At the rSCAN level, Mg3CdTe3S in R3m shows a ΔE_mix vs. P4̄3m Mg₃CdTe₄ and P4̄3m Mg₃CdS₄ of 31.60 meV/atom.